Simulation summary

crystal	symmetry	case	functional	remark	result	measured
Bi1 In1 Se2(11-20) surface	R3m	8.4 Å thin film	r²SCAN	-	surface energy 0.26 J/m²	-
ZnSnSi2O7	C2/c	-	evGW@r2SCAN	-	calculated max. energy gap near EF 6.329 eV; calculated E_LUMO − E_HOMO 6.329 eV	-
antiperovskite Sr3NSb	-	-	r²SCAN	-	cell parameter a 5.195 Å; D_calc 4.722 g/cm^3; average nearest-neighbor distance ⟨dNN⟩ 2.812 Å; avg. distance from Sb to its 12 NNs 3.673 Å	a = 5.173 Å (cubic antiperovskite)
Rb3K2AuBi2	R-3m	neutral Au vacancy, 32-atom cell, from the pure elements	MACE-MPA-0 (machine-learned potential)	-	formation enthalpy 1.05 eV	-
Cr3 Hf2 Si1	P63/mmc	lanthanum incorporated on the hafnium sublattice, 1 in every 12 substituted	HSE12s	-	mean density of states in a window of roughly ±0.4 eV centred on EF 0.617 states/eV per atom	-
In1 N1 Ti2	P63/mmc	antimony incorporated on the titanium sublattice, 1 in every 16 substituted	r²SCAN	-	mean density of states in a window of roughly ±0.4 eV centred on EF 0.531 states/eV per atom	-
Nb2 O5	Pbam	-	PBEsol	-	ΔHf -2.69 eV/atom	Nb2 O5 (phase not stated): formation enthalpy -1905 kJ/mol, or -2.821 eV/atom (298 K)
Hg1 Mg3 S4	Cmmm	phosphorus incorporated on the sulfur sublattice (next to 2 Hg and 4 Mg), 1 in every 16 substituted	PBEsol	-	calculated E_LUMO − E_HOMO 0.000 eV	-
Ca1 Sn1 Sr1	-	(110) slab, roughly 11 Å in thickness, outermost Ca sites occupied by Mg	N12-SX	-	calculated Eg (direct) 0.660 eV	-
Ni5Cu	P4/mmm	(101) surface, 4.8 Å film	HSE06	doubtful: it includes the strain energy of another functional's geometry	surface energy 1.39 J/m²	-
La3Pd6Zn2Al	P-3m1	(10-10) surface, 4.9 Å film	PET-OMAD-S (machine-learned potential)	-	surface energy 0.99 J/m²	-
Y2RuNiGa4	Amm2	-	optPBE-vdW	-	mean density of states in a window of roughly ±0.4 eV centred on EF 0.628 states/eV per atom	-
NdCuGa3	I4mm	-	r²SCAN	-	net magnetization 0.65 μ_B/atom	-
Ge2 Sn3	F222	antimony incorporated on the tin sublattice (site 2 of 3), 1 in every 18 substituted	SOGGA	-	mean density of states in a window of roughly ±0.4 eV centred on EF 0.191 states/eV per atom	-
Ga3 In1 Sb4	Pm-3m	-	r²SCAN	-	D_calc 6.759 g/cm^3; average nearest-neighbor distance ⟨dNN⟩ 2.920 Å; cell parameter a 5.841 Å; avg. distance from In to its 6 NNs 2.920 Å; avg. distance from Ga to its 6 NNs 2.920 Å	-
Ir1 Se4 Sn1	C2/m	-	HSE06+D3(BJ)	-	mean density of states in a window of roughly ±0.2 eV centred on EF 0.454 states/eV per atom	-
Br5 In2 K3	I4/mmm	neutral potassium vacancy (site 2 of 2), 30 atoms per supercell, pure elements as reference	r²SCAN	-	formation enthalpy 3.47 eV	-
Ga1 Ge1 Se1	R-3m	2D sheet, 1L	r2SCAN+D3(BJ)	-	ΔHf -0.41 eV/atom	-
As1 Hf1 Sb1 Zr1(11-20) surface	P-3m1	7.7 Å thin film	HSE06	doubtful: it includes the strain energy of another functional's geometry	surface energy 1.48 J/m²	-
Hf3RhCo2Al3	P-62m	-	SevenNet-0 (machine-learned potential)	without LO-TO splitting	highest-frequency Γ mode without LO–TO splitting 306 1/cm	-
As1 B5 P2 Sb2(100) surface	C2	7.7 Å thin film	HISS	-	calculated E_gap 0.97 eV	-
O4 Pu1 Sr1	R-3m	sulfur incorporated on the oxygen sublattice (4-fold site), 1 in every 16 substituted	HSE06	doubtful: the cells may be in different spin or electronic states, so their differences needn't come from the stated change	mean density of states in a window of roughly ±0.4 eV centred on EF 0.113 states/eV per atom; spin polarization near the Fermi level 98.19 %; largest local magnetic moment (spin contribution) 2.843 μB	-
As2 Ge1 Zn1	Ama2	-	PBEsol	-	ΔHf -0.09 eV/atom	As2 Ge1 Zn1 (I-42d): formation enthalpy -73.2 kJ/mol
Mg3 S2 Se5 Zn4	R3m	neutral zinc vacancy (site 3 of 4), 42 atoms/cell	PBEsol	doubtful: the moment doesn't fit the electron count, so bands are partly filled on this k-mesh	total magnetic moment per cell 1 μB; largest local magnetic moment (spin contribution) 0.169 μB	-